Calculated properties

Crystal & System & Method & Remark & Height of the first electrode layer above the film's outermost cations [Å] & Δz_buckling (first electrode layer) [Å] & Areal Bader charge density of the nearer half of the electrode [e/nm²] & Bader atomic charge averaged over the film's outermost N atoms [e] & Largest outward offset of the film's N from its terminal cation layer [Å] \\
\hline
short-circuited Ru(0001)/wurtzite AlN(0001)/Ru(0001) capacitor & 16 cation planes thick, hcp Ru strained to fit the film, abrupt single-domain model, at the interface that the polarization points away from & r²SCAN+rVV10 & not checked against measurements & 2.64 & 0.05 & 2.91 & -2.08 & 0.58 \\